compound  space group  theory  lowest optical phonon frequency at Γ (imaginary shown as negative) [1/cm]
trigonal magnesium cadmium zinc sulfide MgCdZnS₃  No. 156  PET-OMAD-S (machine-learned potential)  49.99